First-principles data

We ran r2SCAN+U on aeschynite-type YCrWO6 (absolute temperature 600 K) and found that its 50% quantile of the κL-weighted phonon frequency distribution is 67 cm-1 and its 90% quantile of the κL-weighted phonon frequency distribution is 160 cm-1. When monoclinic NaVF4 (space group P2_1/c) (absolute temperature 300 K) is calculated with r2SCAN+U, the 50% quantile of the κL-weighted phonon frequency distribution is 59 cm-1 and the 90% quantile of the κL-weighted phonon frequency distribution is 384 cm-1. We ran r2SCAN on tetragonal Ta4N5 (space group I4/m) (absolute temperature 600 K) and found that its 50% quantile of the κL-weighted phonon frequency distribution is 78 cm-1 and its 90% quantile of the κL-weighted phonon frequency distribution is 162 cm-1. We ran r2SCAN+rVV10 on orthorhombic SiSeS (space group Cmmm) (absolute temperature 300 K) and found that its 50% quantile of the κL-weighted phonon frequency distribution is 87 cm-1 and its 90% quantile of the κL-weighted phonon frequency distribution is 202 cm-1.